We ran r2SCAN ΔSCF on HSE06 geometries on an O atom (bonded to 1 H at 0.96 Å and 1 Si at 1.61 Å with an angle of 123°; 5.7 Å into the amorphous SiO2 from the interface) in a stack of SiO₂/Si(110) stack (remark: atoms' shifts narrowly missed their lab check; one small model of the interface) and found that its core-level O 1s binding-energy shift (relative to the mean line inside the amorphous SiO2) is 0.31 eV.
We ran r2SCAN on a Ga atom (with a share of the trapped electrons; neighbours O at 1.89, 1.97 and 2.03 Å; nearest metal Zn at 2.46 Å; 2.71 Å from the defect) at interstitial H (charge -1; as a hydroxyl; nearest metals In at 2.6 Å, In at 2.6 Å, Ga at 2.7 Å, Ga at 2.8 Å and In at 2.8 Å) in amorphous InGaZnO4 of low density (5.24 g/cm³) (remark: such values missed their lab check; a learned potential made the glass; metals trap two of the electrons, and in HSE06 such forms are almost never as stable as charge +1) and found that its quadrupole coupling C_Q of ⁷¹Ga is -30.7 MHz and its field-gradient asymmetry η is 0.45.
When N on O's site next to N on O's site in monoclinic HfO2 (P21/c) (charge +1, spin 1/2, on the O site with 3 Hf at a mean 2.08 Å and the O site with 3 Hf at a mean 2.08 Å, about C1 symmetry, nucleus: Hf with 6 O at 2.06 to 2.27 Å and 1 N at 2.20 Å, 3.01 Å from the atom with the most spin) is calculated with r2SCAN on HSE06 geometries (remark: the isotropic part lacks core polarization), the isotropic ¹⁷⁷Hf hyperfine coupling a is 87.8 MHz and the axial ¹⁷⁷Hf hyperfine coupling b (A∥ = a + 2b) is 5.33 MHz.
When a vacancy–Ge defect pair (VO–GeSi) in low quartz (SiO₂) (charge +1, spin 1/2, about C1 symmetry, nucleus: Si with 4 O at 1.61 to 1.62 Å, 3.2 Å from the atom with the most spin) is calculated with r2SCAN on HSE06 geometries (remark: this charge is never the stable one), the net spin on the atom (in its Voronoi cell) is 0.008 electrons.